First-principles data

crystal; space group; system; method; remark; result
the gas-phase ion-pair formation e⁻ + Ta(CF3)Cl4 → TaCl4⁺ + CF3⁻ + e⁻; -; -; PBE0-D3(BJ)//ωB97X-D3(BJ); not checked against measurements; thermodynamic energy threshold E_thr at 0 K 7.64 eV
interstitial H near the interface of Hf0.5Zr0.5O2/SiO2 on Si(001); -; 0.3 Å into the amorphous SiO2 from interface 4, the lower (001) face of Si against SiO2, bonded to 1 O at charge +1, bonded to 1 Si at charge -1; r2SCAN; "one site in one model; its depth differs with its charge; the same calculation in HSE06 missed its lab check"; energy of the +1/-1 charge transition level above the valence-band maximum of silicon 0.18 eV
bare Pt(111) slab; -; "reaction MoO2Cl2 → MoO2Cl* + Cl* at a full inhibitor layer of trimethoxy(propyl)silane (bound by Si(nPr)(OMe)3 → SiC6H15O3* + ½ H2; 1.8 per nm²), less one molecule per cell,, 1.67 nm² periodic slab model"; rev-vdW-DF2//r²SCAN+rVV10; "not checked against measurements; an unconfirmed saddle"; "energy of the transition state with respect to the separated reactants -1.71 eV; shift of the transition-state energy by the inhibitor, inhibited less uninhibited surface, each at its best site -0.62 eV"
polar orthorhombic (Pca21) Hf0.5Zr0.5O2; -; uniform cation-plane-crossing switching path through Pbcm (oxygen crosses), (001) film, ε_biax = +3%, one quasirandom Hf16Zr16O64 cell; PBEsol; "the same calculation in r2SCAN+rVV10 missed its lab check; real films switch at far lower fields"; "intrinsic E_c from the steepest slope of the path (forward) 14.8 MV/cm; E_c (intrinsic, max. path slope, backward) 14.9 MV/cm"
densified glassy SiO2; -; one HF molecule; transition-state theory on rev-vdW-DF2 on r²SCAN+rVV10 geometries; "not checked against measurements; the glass is a bond-switching model; may hold only below about 10^4 Pa; uncertain by an order of magnitude or more; a real film may be far more permeable; in some cells a lower path may be missing"; log10 permeability in mol/(m s Pa) at 25 °C (dilute-gas limit, median of 5 cells) -28.9
gas-phase dissociative electron attachment e⁻ + VMe3 → VMe2⁻ + CH3; -; -; CCSD(T)//ωB97X-D3(BJ); not checked against measurements; thermodynamic energy threshold E_thr at 0 K 1.71 eV
bare (001) surface of monoclinic HfO2; -; "surface Hf atom (bonded to 5 O, and to O of the adsorbate; 0.8 Å below the adsorbate-free surface's top heavy atom) beside intact adsorbed MeOH, adsorbate coverage of 0.95 per nm²"; HSE06 ΔSCF on r²SCAN+rVV10 geometries; "its lab check passed, but had no case like this; the surface is metastable, as it has a lower form; its calibration, in a metal, may not carry over; at best metastable, as a reacted form is lower; less sure for a transition metal in a compound"; Hf 4f7/2 binding energy (referenced to the vacuum level of the adsorbate-free surface, calibrated to one measured line) 22.23 eV
wurtzite zinc monoxide; -; H_{i}–V_{Zn} pair, charge +1, spin 1, about Cs symmetry, nucleus: Zn with 4 O at 1.94 to 2.02 Å, 2.02 Å from the atom with the most spin, mean of 2 alike; PBEsol on HSE06 geometries; the isotropic part lacks core polarization; "isotropic part of the zinc-67 hyperfine coupling -6.94 MHz; ⁶⁷Zn anisotropic hyperfine constant b (A∥ = a + 2b) 0.95 MHz"
a-In-Ga-O (cation ratio In:Ga = 1:5); -; "O atom (bonded to 3 Ga; 3.00 Å from the defect) at interstitial H (charge -1; as a hydroxyl; nearest metals Ga at 2.6 Å, Ga at 2.6 Å, Ga at 2.7 Å, Ga at 2.8 Å and Ga at 2.8 Å)"; r2SCAN; "not checked against measurements; a learned potential made the glass; metals trap two of the electrons, and in HSE06 such forms are almost never as stable as charge +1; includes a lasting rearrangement of the glass; without the cell's charged background, about 0.2 eV higher per unit of positive charge; with the core hole its sign may differ"; "initial-state contribution to the O 1s binding energy shift from the average over O atoms in the defect-free film 0.42 eV; initial-state O 1s core-level shift (CLS) from the same atom's binding energy in the pristine structure -0.34 eV"
wet-etch step in which HF in water breaks the Si-O bond of the SiO2 cluster model Si(OH)3-OSiH3; -; 6 added explicit waters, c(etchant) = 1 mol/L, along the associative path; B3LYP-D4/C-PCM; this method missed its lab check; Gibbs free energy rise ΔG (25 °C, between the two barrier-defining points of ωB97M-V) 60.7 kJ mol⁻¹
germanium-I; -; H_{i}–V_{Ge} pair, total magnetic moment 1 μB for q = -2 and 0 μB for q = -3; HISS + one-dimensional multiphonon theory with HSE06 coupling; "the carrier changes its orbital on the way; other routes probably dominate; such values missed their lab check badly, and real capture can be far faster"; electron capture cross section by direct multiphonon emission at 300 K for the defect in charge state -2 8e-17 cm²
amorphous In-Ga-Zn oxide (In:Ga:Zn = 1:3:6); -; "O atom (bonded to 2 Ga and 2 Zn; 3.34 Å from the defect) at an O vacancy holding one H (charge -1; as H on metal; the missing O was bonded to 1 Ga and 2 Zn; nearest metals Ga at 1.5 Å, Zn at 1.7 Å, Zn at 1.8 Å, Zn at 2.7 Å and Ga at 3.3 Å)"; r2SCAN; "such values missed their lab check; a learned potential made the glass; metals trap two of the electrons, and in HSE06 such forms are almost never as stable as charge +1"; "¹⁷O quadrupole coupling constant (C_Q) -3.14 MHz; η_Q 0.71"
dissociative ionization of gaseous BCl2(AsH3) into BCl(AsH3) + Cl⁺ + 2 e⁻ by electron impact; -; -; ωB97M-V//ωB97X-D3(BJ); "not checked against measurements; a ligand is only loosely held, with no true bond"; thermodynamic energy threshold E_thr at 0 K 16.72 eV
ordered Hf0.5Zr0.5O2; P-1, #2; Y_{Zr}, alloy with an ordered atomic arrangement; r2SCAN; -; "unpaired-spin count for q = +1 0.0; unpaired-spin count for q = 0 1; unpaired-spin count for q = -1 0.0"
wurtzite Zn0.67Mg0.33O with Al on 4.17% of the cation sites and compensating vacancies on 2.08% of the cation sites; -; stress-free, one quasi-random Zn29Mg16Al2O48 cell; HSE06; the same calculation in r2SCAN+rVV10 missed its lab check; "ε∞ (E ⊥ c) 3.26; electronic dielectric constant along [0001] 3.31"
amorphous In-Ga-Zn-O (In:Ga:Zn = 4:2:3); -; "O atom (bonded to 3 In and 1 Ga; 2.54 Å from the defect) at an O vacancy holding one H (charge +1; as H on metal; the missing O was bonded to 3 In; nearest metals In at 2.1 Å, In at 2.2 Å, In at 2.4 Å, In at 3.1 Å and In at 3.2 Å)"; LAK on r²SCAN geometries; "such values missed their lab check; a learned potential made the glass"; ¹⁷O quadrupole coupling constant (C_Q) -2.05 MHz
elemental silicon-I; -; O_{i}–Te_{Si} pair, charge +1, Cs symmetry, atom: the defect's O, with 2 Si as neighbours; r2SCAN; -; "Einstein frequency along the stiffest axis (all other atoms fixed) 1019 1/cm; middle principal Einstein frequency of the atom with the rest of the lattice held fixed 217 1/cm; lowest vibrational wavenumber from the single-atom partial Hessian (all other atoms frozen) 140 1/cm"
amorphous InGaZnO4 of low density (5.53 g/cm³); -; "Ga atom (bonded to 4 O; 2.64 Å from the defect) at interstitial H (charge -1; as H on metal; nearest metals Ga at 1.6 Å, In at 2.5 Å, In at 2.5 Å, Zn at 2.6 Å and Ga at 2.6 Å)"; LAK on r²SCAN geometries; "such values missed their lab check; a learned potential made the glass; usually not the lowest form at this charge"; ⁷¹Ga quadrupolar coupling constant C_Q 19.3 MHz
the gas-phase reaction RhHI2 → RhI + HI; -; -; transition-state theory on r²SCAN-D4//PBE0-D3(BJ); "not checked against measurements; the saddle lies below the separated products; a ground state's spin is unsure; spin-orbit coupling is treated only roughly; the program warned about an electronic state; the products need a change of spin"; "log10 of the high-pressure-limit rate constant in s⁻¹ at 200 °C -4.3; log10 of the high-pressure-limit rate constant in s⁻¹ at 300 °C -0.7; log10 of the high-pressure-limit rate constant in s⁻¹ at 400 °C 1.9"
body-centered cubic W0.917Re0.083 random alloy midway through 1/2[1-11] slip on the (110) plane; -; solute atoms not allowed to segregate; RPBE on r²SCAN geometries; not checked against measurements; generalised stacking fault energy 1547 mJ/m²
the transition state of the gas-phase ligand exchange B(CH3)3 + AlCl3 → BCl(CH3)2 + Al(CH3)Cl2; -; singlet path; ωB97X-D3(BJ); -; "magnitude of the imaginary vibrational frequency 244 1/cm; Hirshfeld fragment charge (first reactant) 0.05 e"
a-Al2O3 (7.2 OH/nm²); -; "C atom (bonded to H and 2 C; one of 4 alike) of intact adsorbed benzotriazole, adsorbate coverage of 0.90 per nm²"; r²SCAN+rVV10; "one small patch, and a learned potential made the glass; the surface is metastable, as it has a lower form"; "d_C-H 1.08 Å; lower end of the C–C bond-length range 1.38 Å; upper end of the C–C bond-length range 1.40 Å; z − z(top heavy atom of the adsorbate-free surface) 1.6 Å"
gas-phase dissociative ionization e⁻ + InMe(PH3) → In(PH3) + CH3⁺ + 2 e⁻; -; -; PBE0-D3(BJ)//ωB97X-D3(BJ); not checked against measurements; thermodynamic energy threshold E_thr at 0 K 12.14 eV
CH2CH* dissociation to CH2C* + H* on Si-terminated IrSi(011) (cell axes ordered b < a < c); -; -; r²SCAN+rVV10//rev-vdW-DF2; not checked against measurements; ΔE_rxn (species adsorbed separately) 0.52 eV